Calculated properties

With rev-vdW-DF2, we obtain for SiH3N(CH3)2 adsorbed on Ru/Si-terminated CsCl-type RuSi(110) precovered with 4.1 N(CH3)2 per nm² (0.97 nm² cell) (remark: the surface itself rearranges; the layer rearranges into a higher form than its reference, and a lower one may exist; a pose with a barely broken bond is lower; an adsorbed state may be short-lived) a shortest Si–Ru bond length between adsorbate and surface of 2.40 angstrom, a shortest H–Ru bond length between adsorbate and surface of 1.65 angstrom, a d_C–N of the adsorbed species of 1.45 angstrom, a d_N–Si of the adsorbed species of 1.75 angstrom and a length of the longest Si-H bond within the adsorbed species of 1.87 angstrom.